Computed values

When GaAl2BSb4 (Amm2) is calculated with PET-OMAD-S (machine-learned potential), the G_Hill is 29.93 GPa, the E_Hill is 76.37 GPa, the Poisson's ratio (Voigt–Reuss–Hill average) is 0.276, the empirically predicted hardness HV is 4.520 GPa, the longitudinal sound velocity vl (polycrystalline) is 4.405 km/s and the transverse wave speed cT in a polycrystalline solid is 2.451 km/s.